the ZrSe₂/Ga₂Se₃ heterobilayer with polar α-In₂Se₃-type Ga₂Se₃ (1×1/1×1 stack, matching strain applied to the polar layer, its polarization P switched away → toward ZrSe₂) was studied in HSE06-D3(BJ) on r2SCAN+rVV10 geometries (remark: not checked against measurements), where its ESP step change (top-side vacuum minus bottom-side vacuum) equals 2.592 V.
Within optB86b-vdW, the MoSe₂/In₂S₃ heterobilayer with polar α-In₂Se₃-type In₂S₃ (2×2 on (√3×√3)R30°, polar layer strained, dipole toward MoSe₂ minus dipole away from MoSe₂) (remark: not checked against measurements; rough, as the gap is nearly or fully closed) is found to have an ESP step change (top-side vacuum minus bottom-side vacuum) of 2.679 V.
Within optB86b-vdW, a ZrSe₂ monolayer on a polar single-layer CuBiP₂Se₆ substrate (√3×√3 on 1×1, rotated 30°, polar layer strained to match, dipole switched from pointing away from ZrSe₂ to pointing toward it) (remark: not checked against measurements) is found to have an ESP step change (top-side vacuum minus bottom-side vacuum) of 0.624 V, a change in conduction band offset (ZrSe₂ CBM minus polar-layer CBM) of -0.328 eV and a mean electrostatic potential shift Δφ at the atoms of ZrSe₂ minus that at the atoms of the polar layer of 0.314 V.